| compound | system | method | remark | result |
|---|---|---|---|---|
| amorphous SiO2 with 1.4 free OH per nm² | etch step (*O)3Si(OH) + HF(g) → (*O)2SiF(OH) + *OH (HF breaking the Si-O back bond), at the Si that starts bonded to O at 1.62, O at 1.63, O at 1.65 and O at 1.66 Å, whose 1.66 Å bond breaks, 1.45 nm² cell | HSE06-D3(BJ)//r²SCAN+rVV10 | not checked against measurements; one patch of a glass that a learned potential made; one site of one small amorphous model; the surface is metastable, as it has a lower form | reactant adsorption energy (negative if bound) -0.43 eV |
| β-phase Si3N4 (0001) surface functionalized with fluorine at 6.0 atoms/nm² and NH at 6.0 groups/nm² | etch step (*N)SiF3 + COF2(g) → *N(COF) + SiF4(g) (COF2 breaking the last Si-N back bond; once the site has reacted with 2 HF), cell area 1.50 nm² | HSE06-D3(BJ)//r²SCAN+rVV10 with a CCSD(T) cluster correction | not checked against measurements | reactant adsorption energy (negative if bound) -0.34 eV; reaction energy from separated reactants to separated products -0.86 eV; reaction energy before product desorption (relative to isolated reactants) -1.17 eV |
| H-terminated Ge(110) (one H per surface Ge atom) | etch step (*Ge)(*GeH)2Ge• + CF3I(g) → (*Ge)(*GeH)2GeI + CF3(g) (the dangling bond taking I from CF3I), cell area 1.36 nm² | HSE06-D3(BJ)//r²SCAN+rVV10 with a ωB97M-V cluster correction | not checked against measurements | reactant adsorption energy (negative if bound) -0.29 eV; reaction energy from separated reactants to separated products -0.38 eV; reaction energy before product desorption (relative to isolated reactants) -0.50 eV; E_des of the gaseous product 0.12 eV |
| HfO2(001) (monoclinic phase, bare surface) | etch step *HfF2 + HF(g) → *HfF2-F + H (on 1 O), where F is shared with Hf (HF splitting its H-F bond; once the site has reacted with 2 HF), 1.06 nm² supercell | rev-vdW-DF2//r²SCAN+rVV10 | not checked against measurements; the surface is metastable, as it has a lower form | adsorption energy before reaction (negative if bound) -0.48 eV |